First-principles data

BLYP predicts that Fe2SrAs2 [I4/mmm] (remark: in its own antiferromagnetic order) has a net moment of 0.0 μB/atom.